Simulation summary

amorphous InGaZnO4 surface at a coverage of 6.9 OH per nm², surface Ga atom (bonded to 4 O; 2.0 Å below the surface's top heavy atom; one of 2 alike) by r2SCAN ΔSCF on r2SCAN+rVV10 geometries (remark: its lab check passed, but had no case like this; one small patch, and a learned potential made the glass; the surface is metastable, as it has a lower form) -> Ga 2p3/2 BE shift from the substrate signal 0.18 eV, Ga 2p3/2 CLS in the initial-state approximation, relative to the substrate peak -0.20 eV, final-state contribution to the Ga 2p3/2 core-level shift relative to the substrate peak 0.38 eV